Task: estimate the r²SCAN+rVV10 result for a single Cu adatom on one pseudomorphic layer of Ag grown on Ru(0001) (remark: the added element's arrangement is assumed).
Answer: adatom–Ag bond length (shortest) at the most stable site 2.53 Å, elevation above the unadsorbed surface's outermost atom at the energetically lowest site 1.96 Å, Bader charge in the ground-state adsorption site 0.09 e, absolute value of the Hirshfeld-projected spin moment on the adatom, most stable site 0.00 μB and relative energy of the hcp site with respect to the fcc site 0.023 eV

Task: estimate the DFT (r2SCAN) result for ScRh3 in Pm-3m (remark: not checked against measurements).
Answer: ρ₀λ product (constant mean free path approximation) 7.47 ×10⁻¹⁶ Ω m²

Task: estimate the HSE06 on r²SCAN geometries result for an O atom (bonded to 4 In; 3.40 Å from the defect) at an O vacancy (charge 0; the missing O was bonded to 3 In; nearest metals In at 1.8 Å, In at 1.8 Å, In at 2.1 Å, Ga at 3.6 Å and Zn at 3.7 Å) in amorphous InGaZnO_x (In/Ga/Zn molar ratio 3/1/2) (remark: such values missed their lab check; a learned potential made the glass).
Answer: oxygen-17 quadrupolar coupling C_Q 3.56 MHz

Task: estimate the HSE06 on r²SCAN geometries result for 3C-SiC (F-43m) with Te on 6.25% of the C sites (3.0×10²¹ cm⁻³) (periodic array of neutral dopants, at the undoped r2SCAN lattice, no spin-orbit coupling) (remark: not checked against measurements).
Answer: Fermi energy measured from the bottom of the conduction band for rigid filling of the undoped host bands with as many electrons 1.439 eV and N(EF) of the undoped host with rigid bands filled to the same electron concentration 7.9e+21 per eV per cm³

Q: What does rev-vdW-DF2//r²SCAN+rVV10 give for the etch step *CuBr + *Br → CuBr2(g) (the Cu is an adatom, and takes Br from the terrace) on Cu(100) bearing 3.9 terrace Br per nm² (1.01 nm² cell) (remark: not checked against measurements)?
A: The forward activation energy is 0.02 eV and the barrier for the reverse step, starting from the adsorbed products is 0.14 eV.

Task: estimate the r²SCAN+rVV10 result for the band of the Al-N stretch of NH2 bonded to Al (mixed with the motion of the slab's own bonds; one mode per cell) at the reacting site after the step N-H* + Hf(NMe2)4 → N-Hf(NMe2)3* + HNMe2 on AlN(10-10), with one NH2 on each top Al and one H on each top N (0.9 nm² cell) (remark: noisy force constants; the product may have lower forms).
Answer: longitudinal interatomic force constant (Cartesian IFC) of the bond 15.5 eV/Å² and relative contribution of the named vibration to the band 72 %

Q: What does r²SCAN+rVV10 give for interstitial C at the coincidence interface of Al-terminated θ-CuAl2(001) with two sheets of graphene (most stable interstitial site, one solute atom per 1.08 nm², matched at 3:20 surface cells, rotated by 15°, graphene strained by 3.5% and -0.4%) (remark: not checked against measurements; an idealized interface, with no sites tried inside the graphene)?
A: The ΔE_seg (bulk interstitial reference in CuAl₂, negative = segregation favored) is 0.07 eV.

Task: estimate the LAK on r²SCAN geometries result for Si (Fd-3m) with Ge on 0.463% of the Si sites (2.3×10²⁰ cm⁻³) (periodic array of neutral dopants, at the undoped r2SCAN lattice, no spin-orbit coupling) (remark: not checked against measurements; the relaxation didn't fully converge).
Answer: rms electron–impurity matrix element times supercell volume at momentum transfer 0.39 Å⁻¹, 0.00 eV from the band edge 11 eV Å³

Q: What does hybrid DFT (HSE06) give for a Si interstitial (Siᵢ) in PZT 50/50 in R3m (remark: this charge state isn't settled)?
A: The shortest Si–O bond length, q = +4 is 1.69 Å, the shortest Si–O bond length, q = +2 is 1.64 Å and the shortest Si–O bond length, q = 0 is 1.67 Å.

Task: estimate the DFT (r2SCAN) result for a Zn atom (bonded to 4 O; 3.14 Å from the defect) at an O vacancy holding two H (charge +2; as one H on metal and a hydroxyl; the missing O was bonded to 3 Ga; nearest metals Ga at 1.8 Å, Ga at 1.9 Å, Ga at 2.2 Å, Ga at 3.4 Å and Ga at 3.7 Å) in amorphous GaZnO_x (Ga/Zn = 5/1) (remark: not checked against measurements; a learned potential made the glass; without the cell's charged background, about 0.2 eV higher per unit of positive charge; with the core hole its sign may differ).
Answer: Zn 1s binding energy shift in the initial-state approximation, relative to the Zn mean in the pristine film 0.54 eV and initial-state Zn 1s core-level binding energy shift relative to the same atom in the defect-free structure 0.23 eV

Q: What does ωB97M-V//ωB97X-D3(BJ) (ωB97X-V for some structures) give for the product complex of the gas-phase ligand exchange MoOF4 + AlI3 → MoOF3I + AlFI2 (singlet) (remark: not checked against measurements)?
A: The H(298 K) − ΣH(free reactants, 298 K) is -129.6 kJ mol⁻¹.

Task: estimate the r²SCAN+rVV10 result for MoCl5 adsorbed on a full inhibitor layer of isopropanol (bound by iPrOH → C3H7O* + ½ H2; 4.0 per nm²), less one molecule per cell, on clean (110) surface of tungsten (1.48 nm² cell).
Answer: shortest chlorine–tungsten distance, from the molecule to the surface 2.44 Å, shortest molybdenum–tungsten distance, from the molecule to the surface 2.59 Å, vertical position of the precursor's Mo atom relative to the topmost non-hydrogen atom of the unperturbed layer, positive above -1.5 Å and Bader net charge of the adsorbate -2.06 e

Task: estimate the rev-vdW-DF2 result for SiMe3(NHSiMe3) adsorbed on TiN(111), with a full layer of O in the places of the next N (coverage 0.68 per nm², intact) (remark: an idealized termination; a bond of the surface opens).
Answer: closest bonding distance of adsorbate N to surface Ti 2.15 Å

Q: What does optB88-vdW//rev-vdW-DF2 give for Al(CH₂CHCH₂)I* dissociation to Al(CH₂CHCH₂)* + I* on the RhAl(110) surface exposing both Al and Rh (remark: the same calculation in rev-vdW-DF2 missed its lab check; DFT didn't follow the whole path)?
A: The forward barrier Ea,fwd, referenced to the adsorbed reactant is 0.08 eV.

Q: What does harmonic transition-state theory on optB88-vdW//rev-vdW-DF2 give for the reaction Al(CH3CH(CH3)O)(C2H5)* → Al(CH3CH(CH3)O)* + C2H5* on Al-terminated γ-TiAl(110) (remark: the same calculation in rev-vdW-DF2 missed its lab check on barriers)?
A: The log10 kf(200 °C) in s⁻¹ is 3.7, the log10 kf(300 °C) in s⁻¹ is 5.3, the log10 kf(400 °C) in s⁻¹ is 6.5 and the common logarithm of the rate constant of the back reaction in s⁻¹ per site, at 300 °C and unit coverages is 11.7.

Q: What does RPBE + defect scattering theory give for a Cu-for-Al substitution (Cu_Al) in ruthenium aluminide in Pm3̄m (remark: not checked against measurements)?
A: The dilute-limit defect resistivity per at.% is 5.95 μΩ cm per at.%.

Task: estimate the r²SCAN+rVV10 result for HfO₂ in the tetragonal P42/nmc phase with 6.25% lanthanum and 6.25% tantalum substitution on the cation sublattice (clamped to the polar phase's (001) plane at 0% biaxial strain, in its own lowest orientation, one quasi-random Hf28La2Ta2O64 cell) (remark: not checked against measurements; the tetragonal cell is distorted, and is tetragonal only on average).
Answer: shortest axis of the pseudocubic unit cell 5.058 Å, bpc (apc ≤ bpc ≤ cpc) 5.106 Å and largest of the three pseudocubic cell lengths 5.255 Å

Task: estimate the r²SCAN+rVV10 result for monoclinic Hf₀.₅Zr₀.₅O₂, space group P21/c, doped with lead (3.12% of cation sites) and containing 1.56% compensating oxygen vacancies (stress-free, one quasi-random Zr16Hf15PbO63 cell).
Answer: mean static relative permittivity at constant strain 19.2, smallest principal component of the clamped static dielectric tensor 15.9, middle eigenvalue of the static dielectric tensor at fixed strain 20.3 and largest principal low-frequency dielectric constant, clamped (fixed strain) 21.3

Task: estimate the HISS + transition-state theory with r²SCAN prefactors result for an O vacancy in amorphous In-Ga-Zn oxide (In:Ga:Zn = 1:1:2) (162-atom sample no. 5) (remark: a learned potential made the glass; not checked against measurements).
Answer: log10 of the defect diffusivity in cm²/s, charge +2, 100 °C -19.9, log10 of the defect diffusivity in cm²/s, charge +2, 200 °C -15.9, log10 of the defect diffusivity in cm²/s, charge +2, 300 °C -13.3 and log10 of the defect diffusivity in cm²/s, charge +2, 400 °C -11.6

Task: estimate the r²SCAN + Boltzmann transport with a constant mean free path result for CdAuSr in Pnma (r2SCAN structure, axes b < a < c) (remark: this method missed its lab check).
Answer: low-field Hall coefficient R0 for H ∥ a at T = 295 K 3.98 ×10⁻¹⁰ m³/C, ordinary Hall coefficient for B ∥ b and ωcτ ≪ 1 at 295 K (RH < 0 for electrons) -3.54 ×10⁻¹⁰ m³/C, RH (ordinary, B → 0, B ∥ c, T = 295 K, negative if electron-like) 2.76 ×10⁻¹⁰ m³/C and 295 K ordinary Hall coeff. (low field, avg. over directions, − for electrons, + for holes) 1.06 ×10⁻¹⁰ m³/C

Task: estimate the RPBE//rev-vdW-DF2 result for Si-terminated NbSi₂(101̄2) with an adlayer of Nb atoms (1.53 nm² cell) (remark: not checked against measurements; the surface itself rearranges; at best metastable in rev-vdW-DF2; may be far too high, as forms that rebuild the surface were set aside).
Answer: E_form per adsorbate (mean, 16.9 nm⁻², μ_Nb = bulk Nb) 0.22 eV

Q: What does r²SCAN+rVV10 give for the reaction N-H* + MoO2(acac)2 → N-MoO2(acac)* + Hacac (MoO2(acac)2 = bis(acetylacetonato)dioxomolybdenum) at a full inhibitor layer of acetic acid (bound by AcOH + NH2* → C2H3O2* + NH3; 4.3 per nm²) on a-Si₃N₄ surface bearing 4.3 NH₂ groups and 4.3 NH groups per nm² (1.16 nm² cell) (remark: an unconfirmed saddle; one patch of a glass that a learned potential made; the slab has a lower form)?
A: The Bader charge on the reacting N atom in the transition state is -2.04 e, the Bader charge on the reacting H atom in the transition state is 0.59 e, the Bader charge on the reacting Mo atom in the transition state is 2.68 e and the Bader charge on the reacting O atom in the transition state is -1.22 e.

Q: What does optB88-vdW//rev-vdW-DF2 give for the reaction 1/2 [RhCl3]2(g) + 3/4 Si2H6(g) → Rh(s) + 3/2 SiCl2(g) + 9/4 H2(g) (remark: this method missed its lab check, putting depositions too far uphill)?
A: The ZPE-uncorrected reaction energy (electronic energies only) is -1.97 eV, the reaction free energy at 200 °C with each gas at 1 bar is -3.57 eV, the reaction free energy at 300 °C with each gas at 1 bar is -3.87 eV and the reaction free energy at 400 °C with each gas at 1 bar is -4.16 eV.

Task: estimate the HSE06 ΔSCF on r²SCAN geometries result for a P-for-Al substitution (P_Al) in alpha-alumina in R3̄c (charge -4, atom: O with 3 Al at 1.76 to 2.02 Å, 1 P at 1.81 Å and 1 O at 2.22 Å, 1.8 Å from the defect) (remark: such values missed their lab check).
Answer: EB(O 1s) − EB(O 1s, perfect crystal) -2.38 eV